## Sc6O5 (C2/m), (010) surface, 14.1 Å film
DFT-HSE06 results
mean density of states in a window of roughly ±0.2 eV centred on EF: 0.414 states/eV per atom

## NaCa₃Bi₂H(100) slab (Immm, no. 71), 4.6 Å thick
DFT (LDA) results
CBM depth below vacuum: 2.33 eV

## Y3Ru2Zn (P4/mmm), (110) surface, 9.6 Å film
DFT-PBEsol results
remark: doubtful
mean density of states in a window of roughly ±0.2 eV centred on EF: 0.782 states/eV per atom

## Rb₂CaMgSb₂ (P4̄m2, no. 115), neutral Sb vacancy, supercell size: 24 atoms, reference: pure elements
DFT-PBEsol results
formation energy: 3.09 eV

## Au₇Ag₂ (P3̄1m, no. 162)
DFT-HSE06 results
mean density of states in a window of roughly ±0.4 eV centred on EF: 0.238 states/eV per atom

## AgSbTe2 (Fd-3m), (110) surface, 12.0 Å film
DFT-r2SCAN results
valence band maximum below the vacuum level: 4.39 eV

## Pd3Au3Ag (P63/m), neutral Au-on-Pd antisite, 28-atom cell
TASK results
remark: doubtful: the average over energy may be far from the value at the Fermi level itself, and can even change the other way
mean density of states in a window of roughly ±0.4 eV centred on EF: 0.463 states/eV per atom

## BaCuPS₄ (I4̄, no. 82)
DFT-PBEsol results
remark: without LO-TO splitting
highest Γ-point phonon frequency: 511 cm^-1

## Zr₂TaGe₆ (C222, no. 21)
MS-B86bl results
remark: doubtful: it includes the strain energy of another functional's geometry
ZrGe₂–TaGe₂ mixing energy (P6222 endmembers as reference): -8.740 meV atom⁻¹

## InSn (P-6m2), (11-20) surface, 14.6 Å film
DFT (LDA) results
remark: doubtful: it includes the strain energy of another functional's geometry
surface energy γ: 0.62 J m⁻²

## LaYIrGa, (010)-oriented slab, around 10 Å in thickness, indices relative to the ordered structure's axes, outermost Ga exchanged for Al
HISS+SOC results
calculated band-gap energy: 0.00 eV

## Sc4FeGa3 (P4/mmm), (110) surface, 4.5 Å film
MACE-MPA-0 (machine-learned potential) results
surface energy γ: 1.19 J m⁻²

## NpSi₃ (P4/mmm, no. 123)
DFT-PBEsol results
lattice parameter a: 3.980 Å
c lattice constant: 3.922 Å

## WRuCu2Al6 (Amm2), (010) surface, 8.5 Å film
DFT-HSE06 results
work function: 4.48 eV

## TiMnPd6 (P4/mmm)
DFT-PBEsol results
mean density of states in a window of roughly ±0.4 eV centred on EF: 0.741 states/eV per atom
spin polarisation near the Fermi level: 15.13 %
largest local magnetic moment (spin contribution): 3.844 Bohr magnetons

## Rb₂Co₂NiS₄ (Fmmm, no. 69), Fe at the Ni position, 1 out of 4
r2SCANh results
remark: doubtful: the cells may be in different spin or electronic states, so their differences needn't come from the stated change
calculated maximum bandgap in the neighbourhood of the Fermi energy: 1.465 eV
calculated highest occupied to lowest unoccupied eigenvalue gap: 1.465 eV
largest local magnetic moment (spin contribution): 2.134 Bohr magnetons

## Pt₈Si (I4/mmm, no. 139)
DFT-PBEsol results
average volume per atom: 14.7 Å³ per atom

## hexagonal YGaO₃ (P6₃cm, no. 185), Ta at the Ga position, 1 out of 6
DFT-r2SCAN results
substitution energy: -0.64 eV

## BaAuBiSe3 (P21/m)
WC results
effective mass of electrons: 0.26 m0

## Pt₄GaSn(101) slab (P4/mmm, no. 123), 3.4 Å thick
DFT-HSE06 results
remark: doubtful: it includes the strain energy of another functional's geometry
surface energy γ: 1.23 J m⁻²

## pseudobrookite-type Sc₂TiO₅
DFT-HSE06 results
lattice parameter a: 3.864 Å
b lattice parameter: 10.24 Å
c lattice constant: 10.04 Å
density ρ: 3.642 g cm⁻³
⟨dNN⟩: 1.963 Å
shortest interatomic distance d_min: 1.847 Å

## Sc6IrCo5 (Cmmm), (010) surface, 6.6 Å film
DFT-PBEsol results
surface energy γ: 1.98 J m⁻²

## Hf₂VGe₂ (P4/mbm, no. 127)
DFT-HSE06 results
formation energy per atom: -0.67 eV/atom

## Sr5AgZn4 (P4/mmm), (101) surface, 14.9 Å film
optPBE-vdW results
mean density of states in a window of roughly ±0.2 eV centred on EF: 0.741 states/eV per atom

## Sc₄ZrCu₅ (P4/mmm, no. 123), neutral Sc-on-Zr antisite, supercell size: 40 atoms, reference: pure elements
PET-OMat-S (machine-learned potential) results
formation energy: -0.28 eV

## Cs₂Cd₂OSe₂(010) slab (C2/m, no. 12), 6.5 Å thick
DFT-PBEsol results
valence band maximum below the vacuum level: 4.43 eV

## Sn3S2Se4, neutral Sn-on-Se antisite (site 2 of 2) in a sheet, 27-atom cell, from the pure elements
MACE-MPA-0 (machine-learned potential) results
formation energy: 1.13 eV

## RbCuO₂(100) slab (Cmcm, no. 63), 7.3 Å thick
DFT-r2SCAN results
valence band maximum below the vacuum level: 3.77 eV

## Ni₄Cu₅(110) slab (I4/mmm, no. 139), 10.5 Å thick
DFT-HSE06 results
remark: doubtful: the cells may be in different spin or electronic states, so their differences needn't come from the stated change
mean density of states in a window of roughly ±0.2 eV centred on EF: 0.293 states/eV per atom
spin polarisation near the Fermi level: -6.69 %
largest local magnetic moment (spin contribution): 1.043 Bohr magnetons

## HfSeHBr (R3m), sheet, 1 layer
rev-vdW-DF2 results
orientationally averaged effective hole mass (harmonic average): 0.535 m0

## Hf2CoAl8 (P4/mmm)
r2SCAN+SOC results
mean density of states in a window of roughly ±0.4 eV centred on EF: 0.342 states/eV per atom

## fluorite-type AuIn₂(311) slab, 5.9 Å thick
DFT (LDA) results
work function: 4.37 eV